Computed values

LDA predicts that the (001) surface of In3Te (Pnma) (12.9 Å film) (remark: doubtful: it includes the strain energy of another functional's geometry) has a surface energy of 0.4 J/m2.
PET-OMat-S (machine-learned potential) gives the AsCoNi(110) surface (F$\bar{4}$3m) (d$_{slab}$ = 9.5 Å) a surface energy of 1.4 J/m2.
r2SCAN predicts that the CuIr(100) surface (C2/m) (d$_{slab}$ = 4.3 Å) has a surface energy of 1.9 J/m2.
r2SCAN predicts that the Ag$_4$AuIn(100) surface (C2/m) (d$_{slab}$ = 17.3 Å) has a surface energy of 0.9 J/m2.
PBEsol predicts that a (100) slab of CoPSe (cobalt phosphoselenide) (P2$_1$/c) (d$_{slab}$ = 5.5 Å) has a surface energy of 0.6 J/m2.
PBEsol predicts that the Co$_2$Ni$_3$(101) surface (I4/mmm) (d$_{slab}$ = 9.7 Å) has a surface energy of 2.8 J/m2.
PET-OMAD-S (machine-learned potential) predicts that the (010) surface of Sr2AgZn (Amm2) (4.5 Å film) has a surface energy of 0.5 J/m2.
r2SCAN+SOC predicts that the InPtZn(110) surface (F$\bar{4}$3m) (d$_{slab}$ = 4.3 Å) (remark: doubtful: it includes the strain energy of another functional's geometry) has a surface energy of 1.0 J/m2.
HSE06 predicts that the Au$_4$La$_3$Sn$_2$(010) surface (C2/m) (d$_{slab}$ = 9.4 Å) (remark: doubtful: it includes the strain energy of another functional's geometry) has a surface energy of 1.1 J/m2.
r2SCAN predicts that the Cd$_5$SSe$_2$Te$_2$(010) surface (Cm) (d$_{slab}$ = 8.8 Å) has a surface energy of 0.3 J/m2.
LDA predicts that the C$_3$V$_4$(11$\bar{2}$0) surface (R$\bar{3}$m) (d$_{slab}$ = 5.8 Å) (remark: doubtful: it includes the strain energy of another functional's geometry) has a surface energy of 3.8 J/m2.
r2SCAN gives the (110) surface of Hf3Pd5 (P4/mmm) (9.6 Å film) a surface energy of 1.7 J/m2.
r2SCAN gives the Au$_6$MgPd(110) surface (Fmmm) (d$_{slab}$ = 9.3 Å) a surface energy of 1.0 J/m2.
HISS+SOC gives the BiPSr$_2$Zn(010) surface (P2$_1$/m) (d$_{slab}$ = 8.9 Å) (remark: doubtful: it includes the strain energy of another functional's geometry) a surface energy of 0.8 J/m2.
LDA predicts that the (100) surface of AlB2P2As (C2) (15.4 Å film) (remark: doubtful: it includes the strain energy of another functional's geometry) has a surface energy of 1.4 J/m2.
HSE06 predicts that the Br$_2$Cl$_2$Cs$_2$Pb(100) surface (I4/mmm) (d$_{slab}$ = 5.6 Å) has a surface energy of 0.1 J/m2.